Calculated properties

When a thin (100)-oriented layer of MnCoSn$_4$ (t ≈ 10 Å, outermost Sn atoms replaced with Pb) is calculated with r2SCAN (remark: doubtful), the WF is 3.82 eV.
When a thin (110)-oriented layer of LaPt (t ≈ 13 Å, outermost La atoms replaced with Sc) is calculated with PBEsol, the WF is 4.06 eV.
We ran r2SCAN on a (11$\bar{2}$0) slab of HfZrBiSb (space group P$\bar{3}$m1) (d$_{slab}$ = 6.2 Å) and found that its WF is 4.12 eV.
When a (100) slab of BaAuAgGe$_2$ (space group I$\bar{4}$m2) (d$_{slab}$ = 9.1 Å) is calculated with r²SCAN+SOC, the WF is 3.67 eV.
When the (100) surface of V2Pd (space group P4/nmm) (7.4 Å film) is calculated with PBEsol, the WF is 4.11 eV.
We ran r2SCAN on the (11-20) surface of CaMgAu4In2 (space group R-3m) (9.5 Å film) and found that its WF is 4.07 eV.
When a (110) slab of Cu$_3$BiSe$_4$ (space group Pmn2$_1$) (d$_{slab}$ = 10.4 Å) is calculated with r²SCAN+D3(BJ)+SOC, the WF is 5.05 eV.
We ran TM on a (001) slab of Ba$_2$IrO$_4$ (space group I4/mmm) (d$_{slab}$ = 19.8 Å) (remark: doubtful: the run may have ended in a false, metastable or unconverged electronic or spin state) and found that its WF is 2.13 eV.
When the (100) surface of SrScAs (space group P4/nmm) (14.9 Å film) is calculated with HSE06, the WF is 3.13 eV.
We ran r2SCAN on a (110) slab of Hf$_5$NbRh$_4$ (space group P4/mmm) (d$_{slab}$ = 4.7 Å) and found that its WF is 3.98 eV.
When the (101) surface of Ti2Ag (space group I4/mmm) (14.1 Å film) is calculated with LDA, the WF is 3.24 eV.
When a (10$\bar{1}$0) slab of Co$_2$Pd (space group P$\bar{6}$2m) (d$_{slab}$ = 7.8 Å) is calculated with HSEsol, the WF is 4.44 eV.
When a (110) film of MgY2Ag (about 10 Å thick, with Cu for the outermost Ag) is calculated with r2SCAN, the WF is 3.62 eV.
We ran vdW-DF-C09 on the (001) surface of Pt2Ni (space group I41/amd) (17.1 Å film) and found that its WF is 5.39 eV.
When a (100) slab of In$_2$BSb$_3$ (space group I$\bar{4}$m2) (d$_{slab}$ = 6.4 Å) is calculated with r2SCAN (remark: doubtful), the WF is 4.67 eV.
When the (10-10) surface of Pd2AgZn6 (space group P-62m) (12.8 Å film) is calculated with HSE06, the WF is 4.56 eV.
We ran r2SCAN on a (10$\bar{1}$1) slab of Mo$_6$Ni$_7$ (space group R$\bar{3}$m) (d$_{slab}$ = 12.1 Å) and found that its WF is 4.45 eV.
We ran LDA on a thin (100)-oriented layer of AuGeTe$_4$ (around 10 Å in thickness, indices relative to the ordered structure's axes, outermost Te exchanged for Se) and found that its WF is 5.64 eV.
When a (10$\bar{1}$0) slab of ZrNi$_3$Ge$_2$ (space group P6$_3$/mmc) (d$_{slab}$ = 10.3 Å) is calculated with HSE06, the WF is 4.65 eV.
When the (110) surface of Nb5Mo (space group P4/mmm) (4.6 Å film) is calculated with r2SCAN, the WF is 4.42 eV.
We ran AM05 on a (100) film of Y2RhSi2 (about 13 Å thick (on the ordered crystal's own axes), with La for the outermost Y) and found that its WF is 2.48 eV.
When the (10-10) surface of ZrCuAl (space group P-62m) (22.7 Å film) is calculated with HSEsol, the WF is 3.53 eV.
When the (110) surface of Zr2Ni2GeSb (space group I-42d) (8.4 Å film) is calculated with HSE06, the WF is 4.15 eV.
When a nanosheet of InGa$_2$V$_3$C$_3$Ge$_3$ is calculated with PBEsol (remark: doubtful), the WF is 4.09 eV.
When a (001) slab of RhCo$_2$ (space group P4/nmm) (d$_{slab}$ = 10.4 Å) is calculated with LDA, the WF is 5.27 eV.
When a (100) slab of ScPtCu (space group I4mm) (d$_{slab}$ = 5.0 Å) is calculated with r2SCAN, the WF is 3.79 eV.
We ran r2SCAN on a thin (100)-oriented layer of Sc$_2$AlN$_3$ (approximately 11 Å thick, {211} in cubic notation) and found that its WF is 3.56 eV.
We ran LDA on a (010) slab of ScTa$_2$Ru (space group Immm) (d$_{slab}$ = 4.5 Å) and found that its WF is 3.70 eV.
When a (110) slab of ordered Sr$_{0.5}$Ca$_{1.5}$Zn (space group P4mm) (d$_{slab}$ = 7.9 Å) is calculated with optPBE-vdW, the WF is 3.03 eV.
When a (100) slab of Mg$_4$AgCu (space group I422) (d$_{slab}$ = 13.0 Å) is calculated with LDA, the WF is 3.67 eV.
We ran vdW-DF-cx on a (100) slab of Ta$_2$Nb (space group I4/mmm) (d$_{slab}$ = 9.8 Å) and found that its WF is 3.23 eV.
When a thin (101)-oriented layer of LaPdBi$_2$ (around 8 Å in thickness, indices relative to the ordered structure's axes, outermost Bi exchanged for Pb) is calculated with r2SCAN, the WF is 4.17 eV.